Compound; Symmetry; Theory; Remark; Result
UAu2; P6/mmm, hexagonal; r²SCAN; "not the ground state; doubtful: it relaxed to a cell whose proportions differ from the given one's by over 8%; without LO-TO splitting"; highest-frequency Γ mode without LO–TO splitting 146 1/cm
copper cadmium tin selenide; Fmm2, orthorhombic; LDA; doubtful: it includes the strain energy of another functional's geometry; total-energy difference E − E(ordered I-4) -1.865 meV atom⁻¹